Simulation summary

ωB97M-V/SMD//B3LYP-D4 with 12 explicit outer waters gives [Ge(C$_3$H$_2$O$_4$)(OH)$_3$(H$_2$O)]⁻ = [Ge(C$_3$H$_2$O$_4$)(OH)$_4$]²⁻ + H⁺ (aqueous) (ligand, in any protonation state: malonate) (remark: this method missed its lab check; the method's mean absolute error on like measurements is 1.6 log units; a species often fell apart among outer waters) a dissociation constant (pKa, 25 °C) of 5.7 and a standard Gibbs energy of reaction (Δ$_r$G°) at 25 °C of 32.7 kJ/mol.
RPBE//rev-vdW-DF2 predicts that the reaction CCHCHCHCC* → CCCHCHCC* + H* on Al/Ni-terminated NiAl(110) has an activation energy from the adsorbed reactant of 1.31 eV.
PBEsol predicts that AlN in P63mc (wurtzite structure, under a constant hydrostatic pressure of 8 GPa, in shear on (0001) along [1-100], other stresses relaxed, stress and strain counted from the hydrostatic state) has a true (Cauchy) shear stress when sheared by 21% of 16.9 GPa, a true (Cauchy) shear stress when sheared by 24.5% of 17.6 GPa, a true (Cauchy) shear stress when sheared by 26.1% of 17.6 GPa, a true (Cauchy) shear stress when sheared by 28% of 17.5 GPa and a true (Cauchy) shear stress when sheared by 31.5% of 16.6 GPa.
binary-encounter-Bethe (BEB) theory on Hartree-Fock orbitals with an ωB97M-V threshold predicts that gaseous Ni(dmamp) (name: (1-dimethylamino-2-methyl-2-propoxo)nickel) (remark: not checked against measurements; Hartree-Fock's electronic state may differ from DFT's) has a total cross section for ionization by electron impact at 8 eV of 0.368 Å², a total cross section for ionization by electron impact at 10 eV of 0.841 Å², a total cross section for ionization by electron impact at 12 eV of 1.45 Å², a total cross section for ionization by electron impact at 15 eV of 2.88 Å², a total cross section for ionization by electron impact at 20 eV of 6.72 Å² and a total cross section for ionization by electron impact at 30 eV of 13.0 Å².